Simulation summary

At the r2SCAN+rVV10 level, the reaction MoCl5 → MoCl4* + Cl* at a full inhibitor layer of 3-hexyne (bound by hexyne → C6H9* + ½ H2; 3.4 per nm²) on W(110) (clean surface) (1.48 nm² supercell) (remark: the inhibitors move aside, over an unknown barrier) shows a Bader charge of the reacting Mo atom at the transition state of 0.96 e and a Bader charge of the reacting Cl atom at the transition state of -0.59 e.
At the ωB97M-V//r2SCAN+rVV10 with a CCSD(T) cluster correction level, the etch step (*Si)SiF3 → *SiF + SiF2(g) (SiF2 leaving) on mono-H-terminated Si(111), one H per top-layer Si (1.15 nm² surface cell) (remark: not checked against measurements) shows a reaction energy (to the adsorbed products, before desorption) of 1.98 eV.
According to r2SCAN ΔSCF, a pair made of an O monovacancy and a Sn dopant on a Si site in low quartz (SiO2) (charge +2, atom: Sn with 5 O at 1.88 to 2.44 Å, part of the defect) (remark: such values missed their lab check, which had only other elements; an unsure alignment) has a core-level Sn 3d binding-energy shift (relative to Sn on Si's site at charge 0) of 2.09 eV and an initial-state part of the Sn 3d shift (relative to Sn on Si's site at charge 0) of 2.29 eV.
At the HSE06 on r2SCAN geometries level, an O atom (bonded to 2 In, 1 Ga and 1 Zn; 3.24 Å from the defect) at an O vacancy (charge 0; the missing O was bonded to 2 In and 1 Ga; nearest metals In at 2.2 Å, In at 2.3 Å, Ga at 2.9 Å, In at 3.0 Å and Zn at 3.4 Å) in amorphous In-Ga-Zn-O (In:Ga:Zn = 2:3:1) (remark: such values missed their lab check; a learned potential made the glass; it may ionize in a larger cell) shows a quadrupole coupling C_Q of ¹⁷O of -3.25 MHz.
At the PBEsol ΔSCF on r2SCAN+rVV10 geometries level, a surface Zn atom (bonded to 3 O, and to F of the adsorbate; 1.6 Å below the adsorbate-free surface's top heavy atom; one of 2 alike) beside reacted ClF3 (split into ClF2 (on In and O) and F (on Zn)) on bare non-crystalline InGaZnO4 (surface coverage 0.86 nm⁻²) (remark: its lab check passed, but had no case like this; one small patch, and a learned potential made the glass; other products may be lower) shows a core-level Zn 2p3/2 binding-energy shift (relative to the substrate's own line) of 0.23 eV.
According to HSE06-D3(BJ)//r2SCAN+rVV10, the reaction O-[C3H9Si]* + Hf(NMe2)4 → O-Hf(NMe2)3* + [C3H9Si]NMe2 (Hf(NMe2)4 = tetrakis(dimethylamido)hafnium) at a full inhibitor layer of (dimethylamino)trimethylsilane (bound by SiMe3(NMe2) + H* → SiC3H9* + C2H7N; 2.7 per nm²), less one molecule per cell, on amorphous Al2O3 with 7.2 OH per nm² (1.11 nm² cell) (remark: not checked against measurements; one patch of a glass that a learned potential made; the slab has a lower form) has a transition-state energy (relative to the separated reactants) of 0.18 eV, an activation barrier (from the adsorbed state) of 1.33 eV, a reaction energy (from the separated reactants to the adsorbed products) of -0.72 eV and a reaction energy (from the separated reactants to the separated products) of -0.54 eV.
At the PBE0-D3(BJ)//ωB97X-D3(BJ) level, the gas-phase dissociation Sb(NMe2) → Sb + NMe2 (remark: not checked against measurements; a ground state's spin is unsure) shows a bond dissociation energy at 0 K of 1.86 eV.
According to PBEsol ΔSCF on r2SCAN+rVV10 geometries, a C atom (bonded to 3 H and N; one of 3 alike) of intact adsorbed NMe3 on hydroxylated monoclinic HfO2(-111), with 2.3 terminal OH and 2.3 bridging OH per nm² (coverage 0.76 per nm²) (remark: not checked against measurements) has a core-level C 1s binding-energy shift (relative to C bonded to 3 H and N in gaseous NMe3) of -0.85 eV.
According to rev-vdW-DF2, O2* dissociation to 2 O* on C2H5/Ru(10-15) at a coverage of 5.9 C2H5/nm² (surface cell area 1.35 nm²) (remark: this method missed its lab check on clean surfaces' barriers; it may split as it lands; the layer has a lower arrangement that the search missed; the layer rearranges into a higher form than its reference, and a lower one may exist; the search may have missed a lower arrangement of the layer) has an activation barrier from the adsorbed reactant of 0.08 eV.
According to r2SCAN+rVV10, a free-standing (011) slab of polar orthorhombic (Pca21) ZrO2 with 4 cation layers (polar c axis, F⁻ adsorption on the positive face and F-for-O substitution on the negative face, 1 of each per 38 Å² surface cell) (remark: not checked against measurements) has a mean cation Bader charge in cation layer 1 (counted from the polarization's positive face) of 2.65 e, a mean cation Bader charge in cation layer 2 (counted from the polarization's positive face) of 2.65 e, a mean cation Bader charge in cation layer 3 (counted from the polarization's positive face) of 2.68 e and a mean cation Bader charge in cation layer 4 (counted from the polarization's positive face) of 2.62 e.
According to r2SCAN+rVV10, anatase TiO2(101) after O-to-Cl exchange of 0.9 O atoms/nm² (2 Cl per O removed), starting from the clean surface (1.16 nm² surface cell) has a shift of the vacuum level from the unmodified surface (against the potential deep in the slab) of 0.46 eV.
According to HSE06 on r2SCAN+rVV10 geometries, cubic zinc-blende GaN with 12.5% of the cations substituted by Sc (fully relaxed Ga42Sc6N48 supercell, one special quasi-random structure) (remark: not checked against measurements) has a highest filled level relative to the wurtzite phase's (aligned at the anions) of -0.06 eV and a lowest empty level relative to the wurtzite phase's (aligned at the anions) of -0.16 eV.
According to r2SCAN+rVV10 on r2SCAN geometries, an interstitial Li atom in porous organosilicate glass (SiCOH) with two methyls per three Si atoms (charge state +1, averaged over cells) (remark: not checked against measurements; the glass is a bond-switching model) has a barrier to migrate 10 Å from its lowest site of 0.71 eV.